Computed values

When Mg2Pd3Al in P-3m1 is calculated with r2SCAN meta-GGA, the compression modulus is 125 GPa.
When Pt2Sc in C2/m, monoclinic is calculated with r2SCAN meta-GGA, the compression modulus is 184 GPa.
When In2Al in I4/mcm is calculated with r2SCAN meta-GGA, the compression modulus is 50 GPa.
When YTi2Pd9 in P4/mmm is calculated with r2SCAN meta-GGA, the compression modulus is 173 GPa.
We ran r2SCAN meta-GGA on Co7Ge in Pmm2 and found that its compression modulus is 206 GPa.
We ran r2SCAN meta-GGA on Ir3NiCa2Ge4 in P-4m2, tetragonal and found that its compression modulus is 133 GPa.
When Ba2ScBi2 in Ibam is calculated with r²SCAN+rVV10, the compression modulus is 32 GPa.
We ran r2SCAN meta-GGA on LaMgAu2Zn2 in P-3m1 and found that its compression modulus is 85 GPa.